Calculated properties

We ran r²SCAN on orthorhombic Sc4HfN5 (Immm) and found that its N_3d(EF) of Sc in states/(eV·Sc atom) is 0.20, its N_5d(EF) of Hf in states/(eV·Hf atom) is 0.28 and its N_2p(EF) of N in states/(eV·N atom) is 0.044.